Q: What does r²SCAN give for NbGe2 [P6222]?
A: The superconducting temperature at other mu star (0.10) is 7.9 K and the superconducting temperature at other mu star (0.16) is 4.1 K.